Simulation summary

We ran PET-MAD-S 1.6 (machine-learned potential) on Cd4HgSTe4 [R3m] and found that its G_VRH is 12.61 GPa, its VRH-averaged elastic modulus E is 34.30 GPa, its second-order elastic constant C11 is 61.46 GPa, its second-order elastic constant C12 is 30.89 GPa, its second-order elastic constant C13 is 28.25 GPa and its second-order elastic constant C33 is 69.10 GPa.

We ran DFT (PBEsol) on TaZrLaO6 [P-31c] and found that its second-order elastic constant C33 is 146.2 GPa, its second-order elastic constant C44 is 55.31 GPa, its ν (Hill average) is 0.325, its polycrystalline longitudinal sound velocity is 5.708 km/s, its shear sound speed (polycrystalline) is 2.908 km/s and its Debye temperature derived from elastic moduli is 400.7 K.

When Zr2TaNbO8F2 [P2] is calculated with r2SCAN meta-GGA (remark: without LO-TO splitting), the highest-frequency Γ mode without LO–TO splitting is 906 cm^-1.

When Ir2FeMn [I-4m2] is calculated with HSE06 hybrid DFT, the V/N is 14 Å^3/atom.

When In3B2P4Sb [R3m] is calculated with r2SCAN meta-GGA (remark: without LO-TO splitting), the highest-frequency Γ mode without LO–TO splitting is 741 cm^-1.

We ran HSE12 on Pt2Mo-type Ni2V [Immm] and found that its N(E) within ~0.2 eV of E_F is 0.539 states/eV per atom and its average Fermi velocity is 5.549 10⁵ m/s.

When WRb3O3F3 [R3] (+4.5% shear strain between [1-100] and [11-20]) is calculated with HSE06 hybrid DFT, the computed bandgap is 6.2 eV.

When Ga5InRh4Ru2 [I4/mmm] is calculated with r2SCAN meta-GGA, the ρ is 10.65 g/cm³, the mean NN distance is 2.613 Å, the unit cell dimension a is 4.298 Å, the c is 18.17 Å, the average distance from Ga to its 8 nearest neighbors is 2.621 Å and the average distance from In to its 8 nearest neighbors is 2.672 Å.